{"compound": "isolated system of one neutral strontium atom and one neutral iodine atom", "system": "for the lowest-energy unrestricted determinant found", "method": "scalar-relativistic r²SCAN", "excess of α over β electrons at an interatomic distance of 0.35 Å": 3, "excess of α over β electrons at an interatomic distance of 0.4 Å": 1, "excess of α over β electrons at an interatomic distance of 0.45 Å": 1, "excess of α over β electrons at an interatomic distance of 0.5 Å": 5, "excess of α over β electrons at an interatomic distance of 0.6 Å": 1, "excess of α over β electrons at an interatomic distance of 0.7 Å": 1}
{"compound": "a-Si3N4 with an areal density of 4.3 per nm² for NH2 and 4.3 per nm² for NH", "system": "(1-ethyl-1,4-cyclohexadiene)(ethylbenzene)ruthenium adsorbed on a full inhibitor layer of butanal (bound by butanal → C4H8O*; 0.9 per nm²), 1.16 nm² slab cell, gas phase at 10 Pa", "method": "transition-state theory on optB88-vdW//r²SCAN+rVV10", "remark": "not checked against measurements; one patch of a glass that a learned potential made; the slab has a lower form; with estimated vibrations", "log10 θ_eq of the intact molecule at 250 °C, neglecting reactions": -3.5}
{"compound": "tetragonal (P42/nmc) Hf0.5Zr0.5O2 co-doped with 12.5 at.% Ga and 12.5 at.% Ta (cation basis)", "system": "zero pressure, one Hf12Zr12Ga4Ta4O64 SQS", "method": "DFT-LDA", "remark": "the same calculation in r2SCAN+rVV10 missed its lab check", "relative energy (polar Pca2_1 phase = 0) [meV per formula unit]": -12.0}
{"compound": "amorphous InGaZnO4 cooled from the melt at 270 K/ps", "system": "Zn atom (bonded to 4 O; 2.52 Å from the defect) at interstitial H (charge -1; as H on metal; nearest metals Zn at 1.7 Å, Zn at 1.7 Å, Zn at 2.4 Å, Zn at 2.5 Å and Zn at 3.0 Å)", "method": "HSE06 on r²SCAN geometries", "remark": "such values missed their lab check; a learned potential made the glass; usually not the lowest form at this charge", "⁶⁷Zn NMR quadrupolar coupling parameter C_Q [MHz]": 18.6}
{"compound": "methylated amorphous SiO2 (a model of SiOCH), with 2.8 Si-CH3 and 1.4 OH per nm², carrying the product of O-H* + Ru(dmbd)(CO)3 → O-Ru(CO)3(dmbd·H)*", "system": "reaction Ru(CO)3(dmbd·H)* + H2 → RuH(CO)3* + dmbd·H2, lateral cell area: 1.45 nm²", "method": "HSE06-D3(BJ)//r²SCAN+rVV10", "remark": "not checked against measurements; one patch of a glass that a learned potential made; the slab may have a lower form", "reaction energy to the adsorbed products, relative to the separated reactants [eV]": -0.09, "reaction energy between isolated reactants and isolated products [eV]": 0.66, "by-product desorption energy [eV]": 0.74}
{"compound": "HCHO(ads) → CH2(ads) + O(ads) on the Rh(111) surface", "method": "harmonic transition-state theory on RPBE//rev-vdW-DF2", "log10(k_f/s⁻¹) at 200 °C": 1.8, "log10(k_f/s⁻¹) at 300 °C": 3.9, "log10(k_f/s⁻¹) at 400 °C": 5.3, "log10 of the reverse rate coefficient in s⁻¹ per surface site at 300 °C, for unit coverages of the reacting species": 0.9, "log₁₀ of the surface reaction probability per collision from the gas phase at 300 °C": -11.0}
{"compound": "Sn (single atom) / free-standing pristine 1L 1H-WSe2", "method": "RPBE on r²SCAN+rVV10 geometries", "remark": "not checked against measurements; assumes that the spin changes freely", "cross-layer diffusion barrier starting at the landing site [eV]": 5.37}
{"compound": "HF2⁻-induced cleavage in water of the Si–Ge bond in a Si(OSiH3)3-GeH3 cluster representing SiGe below its native oxide layer", "system": "associative attack at 1 molar etchant, with 3 more water molecules included explicitly", "method": "ωB97M-V/SMD//B3LYP-D4", "remark": "this method missed its lab check", "ΔE_elec of the product complex vs. separated reactants [kJ/mol]": -170.8}
{"compound": "gas-phase dissociative ionization e⁻ + Ru(chd)(CO)2 → Ru(CO)2⁺ + chd + 2 e⁻", "system": "chd: 1,3-cyclohexadiene", "method": "PBE0-D3(BJ)//ωB97X-D3(BJ)", "remark": "not checked against measurements", "thermodynamic threshold energy at 0 K [eV]": 10.19}
{"compound": "aqueous-phase deprotonation reaction C3H8NO2S⁺ → C3H7NO2S + H⁺", "system": "ligand, in any protonation state: L-cysteinate", "method": "LC-ωPBE-D3(BJ)/SMD//B3LYP-D4 with no outer waters and a literature proton hydration energy", "remark": "the same calculation in ωB97M-V/SMD missed its lab check; the method's mean absolute error on like measurements is 3.8 log units", "pK_a at 25 °C": 2.3}
{"compound": "loss of O⁻ from SnO2 on gas-phase electron attachment to leave neutral SnO", "method": "CCSD(T)//ωB97X-D3(BJ)", "remark": "not checked against measurements", "thermodynamic threshold energy at 0 K [eV]": 1.04}
{"compound": "cubic gold", "space_group": "Fm-3m", "system": "under uniaxial tension along [111], all other stress components relaxed", "method": "DFT (r2SCAN)", "remark": "not checked against measurements; in r2SCAN an instability sets in before the peak", "engineering strain at the peak of the tensile stress–strain curve [%]": 16.7}
{"compound": "Al-for-Hf substitution in a metal-insulator-metal structure of orthorhombic Hf0.5Zr0.5O2 with TiN(111) contacts", "system": "6.3×10¹³ defects/cm² in orthorhombic Hf0.5Zr0.5O2, on a site with 7 O neighbors, 7.7 Å from the electrode's surface plane at interface 2", "method": "DFT (r2SCAN)", "remark": "one site in one model; far spins add noise; not checked against measurements", "formation enthalpy at the electrode's Fermi energy, relative to fcc Al and hcp Hf metals [eV]": 1.67}
{"compound": "c-boron nitride", "system": "boron-site sodium, q = +1, 3 unpaired spins", "method": "hybrid DFT (HSE06)", "remark": "its small supercell probably lowers the symmetry; from a small supercell, whose images affect the defect strongly", "on-site force constant of Na along the softest direction [eV/Å²]": 16.8, "intermediate principal value of the onsite force-constant tensor Φ_ii of the sodium atom [eV/Å²]": 17.4, "on-site spring constant k_max of sodium in the direction of greatest stiffness [eV/Å²]": 18.4}
{"compound": "deprotonation of aqueous [Ga(NH3)2(H2O)4]³⁺ to give [Ga(NH3)2(OH)(H2O)3]²⁺ and H⁺", "method": "ωB97M-V/C-PCM//B3LYP-D4 with no outer waters and a literature proton hydration energy", "remark": "the same calculation in ωB97M-V/SMD missed its lab check", "pK_a at 25 °C": -7.9}
{"compound": "In2O3 with an amorphous structure", "system": "O atom (bonded to 4 In; 3.52 Å from the defect) at an O vacancy (charge 0; the missing O was bonded to 4 In; nearest metals In at 2.0 Å, In at 2.0 Å, In at 2.4 Å, In at 2.7 Å and In at 4.0 Å)", "method": "LAK on r²SCAN geometries", "remark": "such values missed their lab check; a learned potential made the glass; it may ionize in a larger cell", "NQCC C_Q for ¹⁷O [MHz]": -2.25}